Compound & Space group & Functional & Result \\
\hline
Sn$_{4}$HgSe$_{8}$ & R$\bar{3}$m, no. 166 & r²SCAN+rVV10 & optical reflectivity R at 450 nm 34 %; optical reflectivity R at 550 nm 30 %; optical reflectivity R at 633 nm 26 %; optical reflectivity R at 650 nm 25 % \\
TiLi$_{4}$Te$_{3}$O$_{12}$ & P2, no. 3 & r²SCAN & E$_{f}$ -1.80 eV per atom \\
Sn$_{2}$AgPd & P$\bar{3}$m1, no. 164 & r²SCAN & interband ε$_{2}$ at 0.5 eV 48; interband ε$_{2}$ at 0.75 eV 59; interband ε$_{2}$ at 1 eV 45; interband ε$_{2}$ at 1.25 eV 35; interband ε$_{2}$ at 1.5 eV 30; interband ε$_{2}$ at 2 eV 13 \\
Al$_{4}$Au$_{3}$Sr$_{2}$Si & P$\bar{4}$m2, no. 115 & r²SCAN & d$_{NN}$(Au–Al) 2.56 Å; d$_{NN}$(Al–Si) 2.62 Å; d$_{NN}$(Sr–Al) 3.37 Å \\
BaHo2NiO5 & Immm & r²SCAN+U & hole eff. mass (a direction) 0.69 m_0; c-axis hole mass m$_{h}$,c 2.9 m_0; hole mass along the b-axis 8.3 m_0 \\
MoCu$_{2}$KBr$_{8}$ & P$\bar{1}$, no. 2 & HSE06 & max. abs. magnetic moment per Mo atom (within atomic spheres) 2.24 μB; max. abs. magnetic moment per Cu atom (within atomic spheres) 0.56 μB \\
V$_{6}$Ta$_{7}$ & R$\bar{3}$m, no. 166 & r²SCAN & interband ε$_{2}$ at 0.5 eV 86; interband ε$_{2}$ at 0.75 eV 58; interband ε$_{2}$ at 1 eV 47; interband ε$_{2}$ at 1.25 eV 43; interband ε$_{2}$ at 1.5 eV 41; interband ε$_{2}$ at 2 eV 33 \\
AlNa$_{3}$As$_{2}$ & Ibam, no. 72 & r²SCAN & bulk modulus K 25 GPa \\
InMgCa & P6$_{3}$/mmc, no. 194 & r²SCAN & mean Bader basin volume V$_{Bader}$ of Ca 16.1 Å^3; mean Bader basin volume V$_{Bader}$ of Mg 11.6 Å^3; mean Bader basin volume V$_{Bader}$ of In 52.9 Å^3 \\
AlGa$_{2}$Ir$_{2}$NiHf$_{3}$ & Amm2, no. 38 & r²SCAN & DOS at the Fermi level (SOC included) 0.18 per eV per atom \\
Y$_{5}$PSe$_{5}$ & C2/m, no. 12 & r²SCAN+rVV10 & position of the reflectivity dip 650 nm; reflectance at the dip 8 % \\
La5MgAl4 & P4/mmm & r²SCAN & magnetic moment on the magnesium atom 0.05 μB \\